We ran r2SCAN+U on Cu3CdO4 in Pm-3n and found that its formation enthalpy is -0.88 eV atom⁻¹.